Calculated properties

formula; symmetry; system; theory; remark; site spin magnetisation (Voronoi-cell integration) [electrons]
zinc-blende InP; F-43m; C on P's site next to Cd on In's site, charge -1, spin 1/2, about C3v symmetry, nucleus: P with 3 In at 2.53 to 2.55 Å and 1 Cd at 2.56 Å, 4.3 Å from the atom with the most spin, mean of 3 alike; PBEsol on HSE06 geometries; -; 0.027
zinc-blende GaAs; -; W interstitial defect (W_i), charge +1, spin 1/2, about C3v symmetry, nucleus: Ga with 4 As at 2.44 to 2.46 Å, 4.73 Å from the atom with the most spin, mean of 3 alike; r2SCAN on HSE06 geometries; -; 0.004
monoclinic HfO2; P21/c; Ta on Hf's site next to interstitial N, charge +1, spin 1/2, about C1 symmetry, nucleus: Hf with 6 O at 2.03 to 2.24 Å and 1 N at 2.20 Å, 2.2 Å from the atom with the most spin; PBEsol on HSE06 geometries; this charge is never the stable one; 0.004
4H-SiC; -; Sc-Sc pair (ScSi–ScSi), 4H polytype, charge -1, spin 1/2, on the quasi-cubic site of Si and the quasi-cubic site of Si, about C1 symmetry, nucleus: Sc with 4 C at 2.09 to 2.14 Å, part of the defect, 2.09 Å from the atom with the most spin; DD-PBE0 on HSE06 geometries; -; 0.083
ordered Hf0.5Zr0.5O2; Pc, monoclinic; Sr-vacancy pair (SrHf–VO), polar orthorhombic phase, Hf and Zr in alternate (001) planes, charge +1, spin 1/2, on the O site with 2 Hf and 1 Zr at a mean 2.11 Å, about C1 symmetry, nucleus: Hf with 8 O at 2.05 to 2.83 Å, 2.83 Å from the atom with the most spin; r2SCAN on HSE06 geometries; this charge is never the stable one; -0.007
hexagonal La2O3; -; Hf-Sr pair (HfLa–SrLa), charge +1, spin 1/2, about C1 symmetry, nucleus: Hf with 5 O at 2.01 to 2.12 Å, part of the defect, 3.1 Å from the atom with the most spin; PBEsol on HSE06 geometries; a lower, rearranged state exists; -0.007
m-ZrO2; -; N-Y pair (NO–YZr), charge -1, spin 1/2, on the O site with 4 Zr at a mean 2.21 Å, about C1 symmetry, nucleus: Zr with 6 O at 2.07 to 2.25 Å and 1 N at 2.25 Å, 2.25 Å from the atom with the most spin; DD-PBE0 on HSE06 geometries; this charge is never the stable one; -0.008
cubic Y2O3; Ia-3, cubic; Ti substitutional on Y (TiY), charge +2, spin 1/2, on the Y site with 6 O at a mean 2.28 Å, about C1 symmetry, nucleus: Ti with 5 O at 1.85 to 2.13 Å, part of the defect, 2.93 Å from the atom with the most spin; r2SCAN on HSE06 geometries; -; -0.016